Calculated properties

As1 Ba3 O6 (space group Cmc21) was studied in DFT (r2SCAN), where its energy above hull equals 103 meV/atom, its cohesive energy equals 5.01 eV/atom and its density equals 4.89 g/cm³.
Within DFT (r2SCAN), Ti2CuZn5 (space group I4/mmm) is found to have a mean Bader charge (Ti) of 1.01 e, a mean Bader charge (Cu) of -0.23 e and a mean Bader charge (Zn) of -0.36 e.
TmHI2 (space group R3m) was studied in r2SCAN+rVV10, where its hole mass (in the ab plane) equals 1.3 m_e and its hole mass (along c) equals 0.72 m_e.
Within DFT (r2SCAN), Sn4 Sr3 Zn2 (space group C2/m) is found to have a formation energy of -0.58 eV per atom.
Within DFT (r2SCAN), NiPd2Cu3 (space group P4/mmm) is found to have a states at the Fermi level of 0.47 per eV per atom.
Within DFT (r2SCAN), In1 Sc5 Si2 (space group I4/mcm) is found to have a plasma frequency of 2.00 eV, a rms Fermi velocity of 2.23 ×10⁵ m/s, a resistivity times mean free path of 29.8 ×10⁻¹⁶ Ω m², a lowest plasma frequency of 1.57 eV, a highest plasma frequency of 2.18 eV and a resistivity times mean free path along best axis of 25.7 ×10⁻¹⁶ Ω m².
As1 Ir1 Zr1 (space group Imm2) was studied in hybrid DFT (HSE06), where its calculated band gap with spin-orbit coupling equals 0.00 eV.
Sr2MnGe2O7 melilite was studied in r2SCAN+U, where its mean Bader charge (Sr) equals 1.68 e, its mean Bader charge (Mn) equals 1.49 e, its mean Bader charge (Ge) equals 2.39 e and its mean Bader charge (O) equals -1.37 e.
Ga7 La2 Pd1 (space group P4mm) was studied in DFT (r2SCAN), where its states at the Fermi level per eV per atom of its element (La 5d) equals 0.34, its states at the Fermi level per eV per atom of its element (La 4f) equals 0.097, its states at the Fermi level per eV per atom of its element (Pd 4d) equals 0.12, its states at the Fermi level per eV per atom of its element (Ga 4s) equals 0.052 and its states at the Fermi level per eV per atom of its element (Ga 4p) equals 0.18.
C1 Co3 Y1 (space group Pm-3m) was studied in DFT (r2SCAN), where its states at the Fermi level equals 0.40 per eV per atom.
As measured, Ti(H2PO4)(PO4) (γ) has a density of 2.6 g/cm³. Ti(H2PO4)(PO4) (space group P21/c) was studied in r2SCAN+rVV10, where its energy above hull equals 9 meV/atom, its cohesive energy equals 5.38 eV/atom and its density equals 2.67 g/cm³.
Within DFT (r2SCAN), Hf1 Nb6 Ta1 (space group Amm2) is found to have a resistivity times mean free path along worst axis of 7.67 ×10⁻¹⁶ Ω m².
Within DFT (r2SCAN), silver yttrium molybdate (space group I-4m2) is found to have an electron effective mass of 1.10 electron masses.
Within r2SCAN+rVV10, Rb7Th2P6Se21 (space group P-1) is found to have a calculated least direct gap of 1.41 eV and a calculated band gap with spin-orbit coupling of 1.36 eV.
Within DFT (r2SCAN), Ba1 Ga5 Pd1 Pt1 (space group Imm2) is found to have a permittivity at 633 nm (ε1) of -10 and a permittivity at 633 nm (ε2) of 21.
Ti1 W1 (space group Amm2) was studied in DFT (r2SCAN), where its nearest neighbours (Ti–W) equals 2.69 Å and its nearest neighbours (Ti–Ti) equals 2.75 Å.